Computed values

Q: What does HSE06@PBE give for GaAlBAs3 (space group C2221)?
A: The calculated E_gap is 1.71 eV.

Task: estimate the PBE+D3(BJ) result for TaMoS2Se2 (space group P3m1).
Answer: lattice parameter a 3.290 Å, c-axis lattice parameter 12.32 Å, ρ 7.178 g/cm^3 and average distance from each atom to its closest neighbor 2.477 Å

Q: What does DFT (PBEsol) give for LiCNS (space group P63mc)?
A: The static dielectric constant is 4.1.

Task: estimate the MACE-MPA-0 (machine-learned potential) result for SrCaPbTiO6 (space group I-4) (-0.75% biaxial strain in the (001) plane).
Answer: atomic volume 13.2 Å³/atom

Q: What does PBE+D3(BJ) give for GaB3P4 (space group P-43m) (remark: doubtful: the gap is so narrow that the bands may be inverted)?
A: The harmonic average of the effective mass of holes over crystal directions is 0.240 m₀.

Q: What does WC give for CuAlTe2 (space group Amm2)?
A: The mean density of states in a window of roughly ±0.2 eV centred on EF is 0.245 states/eV per atom and the average band velocity magnitude at EF is 8.747 10⁵ m/s.

Task: estimate the rev-vdW-DF2 result for Sr3SnI8 (space group P3m1).
Answer: formation energy per atom -1.72 eV atom⁻¹

Task: estimate the HSE06@PBE result for Ga5AlAs6 (space group P3m1) (uniaxial ε_[1-100] = +1.6%, ε⊥ = 0).
Answer: calculated lowest direct band-gap energy E_dir 0.785 eV

Q: What does PBE+U give for Cu2ZnSnO4 (space group P-3m1)?
A: The calculated E_gap is 0.00 eV.

Task: estimate the HSE06 hybrid DFT result for ordered Sn0.5Si0.5O2 (space group Cmmm) (biaxially strained by -1% in the (001) plane).
Answer: calculated lowest direct band-gap energy E_dir 4.202 eV

Task: estimate the PET-OMat-S (machine-learned potential) result for zinc blende WN.
Answer: formation energy per atom 0.09 eV atom⁻¹
Measurements on WN (phase not stated) find a formation enthalpy of -24 kJ/mol.

Task: estimate the DFT (PBEsol) result for Li2PdAl (space group F-43m) (on the lattice of Li2AgAl).
Answer: Debye temperature from elastic constants 340.9 K